Computed values

| Compound | Symmetry | System | Method | Result | expt. |
|---|---|---|---|---|---|
| CuPt-ordered InGaSb2 | - | under an applied pressure of 2 GPa | DFT (PBEsol) | lattice parameter a 4.408 Å; c 21.67 Å; crystallographic density D_x 5.850 g/cm3; mean NN distance 2.660 Å; shortest Sb–neighbor distance in the first coordination shell 2.614 Å; longest center-to-vertex distance in the Sb coordination polyhedron 2.781 Å | - |
| orthorhombic TiCoPtCu | Pmmm | - | DFT (PBE) | average Fermi velocity 3.320 10⁵ m/s | - |
| orthorhombic HfZrW2P4 | Pmm2 | -1.5% (010) biaxial strain | CHGNet 0.3.0 (machine-learned potential) | V/N 16.1 Å³ per atom | - |
| orthorhombic Fe2Pt3PdNi2 | Pmm2 | uniaxially strained by -1.6% along [001] | DFT (PBE) | theoretical band gap 0.00 eV | - |
| orthorhombic TiSi | Cmmm | +1% equibiaxial strain in (010), other strain components zero | optB86b-vdW | electronic density of states near the Fermi level (within about 0.2 eV) 0.566 states/eV per atom; average Fermi velocity 4.267 10⁵ m/s; strain energy 2.864 meV atom⁻¹; mean biaxial stress (tension positive) 3.282 GPa | - |
| tetragonal PbZrO3 | P4mm | -1% (001) biaxial strain | PW91 | hole effective mass (harmonic mean over directions) 0.562 m_0 | - |
| monoclinic ZrWN | Cm | - | PET-MAD-S 1.6 (machine-learned potential) | K_0 241 GPa | - |
| rhombohedral LaAlO3 | R-3c | uniaxially strained by +1% along [0001] | DFT (PBEsol) | static relative permittivity 28.2 | unstrained LaAlO3 (pseudocubic, R-3c): static permittivity = 24 |
| orthorhombic PdNi2 | Immm | +2% (010) biaxial strain | SevenNet-l3i5 (machine-learned potential) | V/N 12.6 Å³ per atom | - |
| hexagonal-diamond Ge | - | +2.4% (0001) biaxial strain | DFT-LDA | strain energy 13.31 meV atom⁻¹; mean biaxial stress (tension positive) 3.926 GPa | - |
| orthorhombic MgCdHg3Se5 | Imm2 | - | PET-OMat-S (machine-learned potential) | modulus of rigidity (Hill average) 15.04 GPa; Young's modulus (Voigt–Reuss–Hill average) 40.37 GPa; VRH Poisson's ratio 0.342; speed of sound (longitudinal, polycrystalline) 3.150 km/s; S-wave velocity of the polycrystalline material 1.544 km/s; Θ_D (elastic) 166.4 K | - |
| tetragonal K3Cd2Cl7 | I4/mmm | -2.25% equibiaxial strain in (100), other strain components zero | DFT (PBE) | mean NN distance 2.734 Å; shortest Cd–neighbor distance in the first coordination shell 2.534 Å; longest center-to-vertex distance in the Cd coordination polyhedron 2.646 Å | - |